crystal & space group & method & result \\
\hline
AgCu2MgO10Se2 & P1, no. 1 & DFT-r2SCAN & density-of-states mass of conduction electrons 3.4 mₑ; NC (300 K) 1.6e+20 cm^-3; energy of the next same-spin conduction band above the lowest conduction band 0.13 eV; valence-band hole effective mass 4.5 mₑ; density of states effective mass of holes 7.5 mₑ; effective density of states in the valence band at 300 K 5.1e+20 cm^-3 \\
Cs2KAuO2 & P42/mnm & r²SCAN+rVV10 & density-of-states mass of conduction electrons 0.97 mₑ; NC (300 K) 2.4e+19 cm^-3; energy difference between the first and second conduction bands 0.00 eV; valence-band hole effective mass 3.0 mₑ; density of states effective mass of holes 2.8 mₑ; effective density of states in the valence band at 300 K 1.2e+20 cm^-3 \\
Rb2Y2ZrS6 & C2/m & r²SCAN+rVV10 & density-of-states mass of conduction electrons 1.1 mₑ; NC (300 K) 3e+19 cm^-3; energy difference between the first and second conduction bands 0.31 eV; valence-band hole effective mass 0.87 mₑ; density of states effective mass of holes 2.0 mₑ; effective density of states in the valence band at 300 K 6.9e+19 cm^-3 \\
CsPbHoCl6 & P312 & r²SCAN+rVV10 & density-of-states mass of conduction electrons 2.5 mₑ; NC (300 K) 1e+20 cm^-3; energy difference between the first and second conduction bands 0.13 eV; valence-band hole effective mass 8.8 mₑ; density of states effective mass of holes 8.5 mₑ; effective density of states in the valence band at 300 K 6.3e+20 cm^-3 \\